{"compound": "CaTaNO2", "space_group": "Imma", "method": "SevenNet-0 (machine-learned potential)", "polycrystalline shear modulus in the Voigt-Reuss-Hill approximation [GPa]": 95.98, "Young's modulus (Voigt–Reuss–Hill average) [GPa]": 243.5, "ν_VRH": 0.268, "aggregate compressional wave velocity V_P [km s⁻¹]": 6.688, "transverse elastic wave velocity in the polycrystal [km s⁻¹]": 3.763, "Debye temperature (elastic) [K]": 529.0}
{"compound": "SnGe4O5", "space_group": "C2/m", "method": "SevenNet-l3i5 (machine-learned potential)", "remark": "doubtful: it relaxed to a cell whose proportions differ from the given one's by over 8%", "polycrystalline shear modulus in the Voigt-Reuss-Hill approximation [GPa]": 19.01, "Young's modulus (Voigt–Reuss–Hill average) [GPa]": 48.93, "ν_VRH": 0.287, "aggregate compressional wave velocity V_P [km s⁻¹]": 3.261, "transverse elastic wave velocity in the polycrystal [km s⁻¹]": 1.783, "Debye temperature (elastic) [K]": 248.1}
{"compound": "CdHg2ZnS4", "space_group": "Ama2", "method": "Stillinger-Weber (force field)", "polycrystalline shear modulus in the Voigt-Reuss-Hill approximation [GPa]": 27.50, "Young's modulus (Voigt–Reuss–Hill average) [GPa]": 72.60, "max. Γ phonon freq. (computed cell) [cm⁻¹]": 419.4, "energy relative to the I-42m ordering [meV atom⁻¹]": 7.309, "ν_VRH": 0.320, "aggregate compressional wave velocity V_P [km s⁻¹]": 4.094}
{"compound": "GeSi4C2", "space_group": "#160", "method": "PET-OMAD-S (machine-learned potential)", "polycrystalline shear modulus in the Voigt-Reuss-Hill approximation [GPa]": 70.79, "Young's modulus (Voigt–Reuss–Hill average) [GPa]": 177.7, "second-order elastic constant C11 [GPa]": 193.7, "second-order elastic constant C12 [GPa]": 56.00, "second-order elastic constant C13 [GPa]": 81.68, "second-order elastic constant C33 [GPa]": 292.0}
{"compound": "Pt3CuSi6", "space_group": "R-3m", "method": "MACE-MPA-0 (machine-learned potential)", "polycrystalline shear modulus in the Voigt-Reuss-Hill approximation [GPa]": 22.98, "Young's modulus (Voigt–Reuss–Hill average) [GPa]": 65.08, "second-order elastic constant C11 [GPa]": 145.9, "second-order elastic constant C12 [GPa]": 113.7, "second-order elastic constant C13 [GPa]": 104.0, "second-order elastic constant C33 [GPa]": 246.3}
{"compound": "bismuth indium telluride (Bi3InTe6)", "space_group": "#160", "method": "PET-OMAD-S+D3(BJ) (machine-learned potential)", "polycrystalline shear modulus in the Voigt-Reuss-Hill approximation [GPa]": 18.60, "Young's modulus (Voigt–Reuss–Hill average) [GPa]": 48.95, "second-order elastic constant C11 [GPa]": 68.02, "second-order elastic constant C12 [GPa]": 28.14, "second-order elastic constant C13 [GPa]": 35.97, "second-order elastic constant C33 [GPa]": 63.61}
{"compound": "intermetallic MgHfZn", "space_group": "#129", "method": "PET-OMat-S (machine-learned potential)", "polycrystalline shear modulus in the Voigt-Reuss-Hill approximation [GPa]": 37.50, "Young's modulus (Voigt–Reuss–Hill average) [GPa]": 94.70, "second-order elastic constant C11 [GPa]": 108.1, "second-order elastic constant C12 [GPa]": 35.11, "second-order elastic constant C13 [GPa]": 57.36, "second-order elastic constant C33 [GPa]": 83.36}
{"compound": "intermetallic TaW2Pt", "space_group": "#225", "method": "EAM (force field)", "polycrystalline shear modulus in the Voigt-Reuss-Hill approximation [GPa]": 91.28, "Young's modulus (Voigt–Reuss–Hill average) [GPa]": 243.9, "second-order elastic constant C11 [GPa]": 341.9, "second-order elastic constant C12 [GPa]": 200.7, "second-order elastic constant C44 [GPa]": 108.4, "ν_VRH": 0.336}
{"compound": "BaMgAg2As2O8", "space_group": "#147", "method": "MACE-MPA-0 (machine-learned potential)", "polycrystalline shear modulus in the Voigt-Reuss-Hill approximation [GPa]": 27.95, "Young's modulus (Voigt–Reuss–Hill average) [GPa]": 74.52, "second-order elastic constant C11 [GPa]": 134.0, "second-order elastic constant C12 [GPa]": 78.04, "second-order elastic constant C13 [GPa]": 45.29, "second-order elastic constant C33 [GPa]": 90.94}
{"compound": "CaTl2Se2O8", "space_group": "#166", "method": "SevenNet-0 (machine-learned potential)", "polycrystalline shear modulus in the Voigt-Reuss-Hill approximation [GPa]": 2.91, "Young's modulus (Voigt–Reuss–Hill average) [GPa]": 8.15, "second-order elastic constant C11 [GPa]": 37.09, "second-order elastic constant C12 [GPa]": 29.90, "second-order elastic constant C13 [GPa]": 4.37, "second-order elastic constant C33 [GPa]": 10.03}
{"compound": "WCu7", "space_group": "Fm-3m", "method": "PET-OMat-S (machine-learned potential)", "polycrystalline shear modulus in the Voigt-Reuss-Hill approximation [GPa]": 40.89, "Young's modulus (Voigt–Reuss–Hill average) [GPa]": 112.8, "second-order elastic constant C11 [GPa]": 183.1, "second-order elastic constant C12 [GPa]": 141.5, "second-order elastic constant C44 [GPa]": 64.16, "ν_VRH": 0.379}
{"compound": "CsSrP", "space_group": "P4/nmm", "system": "on the lattice of CsCaP", "method": "MACE-MPA-0 (machine-learned potential)", "polycrystalline shear modulus in the Voigt-Reuss-Hill approximation [GPa]": 13.14, "Young's modulus (Voigt–Reuss–Hill average) [GPa]": 35.75, "second-order elastic constant C11 [GPa]": 73.70, "second-order elastic constant C12 [GPa]": 30.34, "second-order elastic constant C13 [GPa]": 31.19, "second-order elastic constant C33 [GPa]": 55.08}